DFT results

Formula; Space group; Case; Method; Result
trigonal Mn8NbTi3; P3m1; -; DFT (r2SCAN); "plasma energy 1.67 eV; RMS Fermi velocity 1.79 ×10⁵ m/s; λ × ρ_0 33.5 ×10⁻¹⁶ Ω m²; minimum plasma energy ħω_p 1.21 eV; maximum Drude plasma frequency 2.34 eV; product of resistivity and electron mean free path along the most favourable axis 17.9 ×10⁻¹⁶ Ω m²"
monoclinic Ni3O8Te; P2; -; r²SCAN+U; magnetic moment per atom 0.3 μB per atom
orthorhombic RhSbSe; Pmn21; Mössbauer hyperfine parameters of 121Sb; DFT (r2SCAN); "isomer shift (IS) at the Sb site relative to InSb -0.18 mm/s; quadrupolar coupling constant at the Sb nucleus -15.33 mm/s; electric field gradient V_zz at Sb 35.0 ×10²¹ V/m²; quadrupole asymmetry parameter for antimony 0.17"
orthorhombic Br2F2Nb; Immm; -; hybrid DFT (HSE06); calculated band gap 2.9 eV
monoclinic La4SeSnTe2; P2/m; -; r²SCAN+rVV10; "real dielectric function ε_1(633 nm) 4.4; imaginary dielectric function ε_2(633 nm) 7.7"
triclinic C18H12N6; P-1; -; r²SCAN + SOC; "energy separation of the spin-split valence bands 0.00 meV; linear spin-splitting coefficient for holes 0.00 eV Å; conduction-band spin splitting Δ_c 0.00 meV; CB spin-splitting coefficient α 0.00 eV Å"
orthorhombic CdDyFrSe3; Cmcm; -; r²SCAN+rVV10; cell volume per atom 32 Å3/atom
monoclinic As4Hf2NiPd3Zr; Pm; -; DFT (r2SCAN); "unsigned quadrupole coupling constant (QCC) of Ni 5.26 MHz; highest-frequency Ni NQR line 2.64 MHz"